Computed values

Crystal, Symmetry, Functional, Remark, Result
Hf3ZrN4, No. 221, r2SCAN, -, bulk modulus 285 GPa
SrSn2As2, R-3m, revPBE+D3(BJ), without LO-TO splitting, highest-frequency Γ mode without LO–TO splitting 197 1/cm